Computed values

Si3N4, recoiling N atom, β-Si3N4 structure, off the threefold axes, bonded to 3 Si, 182-atom cell at 0 K, kicked along [-0.03 -0.1 0.13 1], 60° from pointing at a bonded neighbour, on a line that passes 0.3 Å from the Si atom 3.4 Å ahead, one trajectory after a recoil of 56.3 eV | r2SCAN molecular dynamics | recoil atom kinetic energy after 293.67 fs 0.15 eV
ordered Si$_{0.5}$Ge$_{0.5}$ (space group F-43m, No. 216), primary Ge recoil, 4-fold coordinated by Si, 144 atoms in the cell, 0 K, knock-on direction ≈3° from [111] and 68° from an outward bond vector, Si atom 4.1 Å ahead and 2.1 Å off that line, one run with recoil energy 13.1 eV | r2SCAN molecular dynamics | recoil atom kinetic energy after 6.85 fs 12.41 eV | recoil atom kinetic energy after 8.8 fs 12.08 eV | recoil atom kinetic energy after 12.8 fs 11.40 eV | recoil atom kinetic energy after 19.03 fs 10.41 eV | recoil atom kinetic energy after 27.81 fs 9.02 eV | recoil atom kinetic energy after 39.89 fs 6.83 eV
Si (space group Fd-3m, No. 227), primary Si recoil, 4-fold coordinated by Si, 144 atoms in the cell, 0 K, knock-on direction ≈3° from [-2-1-1] and 59° from an outward bond vector, Si atom 4.4 Å ahead and 0.8 Å off that line, one run with recoil energy 11.9 eV | r2SCAN molecular dynamics | recoil atom kinetic energy after 38.44 fs 2.71 eV | recoil atom kinetic energy after 57.99 fs 1.08 eV | recoil atom kinetic energy after 81.61 fs 0.19 eV
SiC (space group P63mc), recoiling Si atom, 4H polytype, on one of the polytype's inequivalent sites, bonded to 4 C, 192-atom cell at 0 K, kicked along [0.71 0.07 -0.78 1], 22° from pointing at a bonded neighbour, on a line that passes 0.7 Å from the C atom 1.8 Å ahead, one trajectory after a recoil of 67.5 eV | r2SCAN molecular dynamics | recoil atom kinetic energy after 3.67 fs 53.50 eV | recoil atom kinetic energy after 5.32 fs 38.34 eV | recoil atom kinetic energy after 7.17 fs 29.42 eV | recoil atom kinetic energy after 11.22 fs 23.04 eV | recoil atom kinetic energy after 16.64 fs 18.79 eV | recoil atom kinetic energy after 24.56 fs 4.64 eV